Calculations on AsTeIO7 [Pc] with r2SCAN+D4 yield a ΔEf of -0.9 eV per atom.
Calculations on MgAlB [No. 216] with r2SCAN yield a ΔEf of 0.0 eV per atom.